Calculated properties

Within DFT-PBE, a free-standing 2D crystal of ordered GaSe0.5S0.5 (remark: without LO-TO splitting) is found to have a highest zone-center phonon of 325 cm⁻¹.
Within DFT-r2SCAN, Zn2C (Fm-3m) is found to have a volume of 11.5 Å³ per atom.
TaNbV2O10 (Pm) (+0.5% isotropic strain within the (100) plane) was studied in DFT-PBE, where its lattice constant a equals 5.497 Å, its lattice constant b equals 3.470 Å, its lattice constant c equals 11.93 Å, its density equals 3.910 g/cm³, its mean distance to the nearest neighbour equals 1.788 Å and its shortest distance from V to its first shell of neighbours equals 1.640 Å.
Ge5Si9 (R3m) (uniaxial strain ε = +0.75% along [0001]) was studied in DFT-PBE, where its volume equals 21.6 Å³ per atom.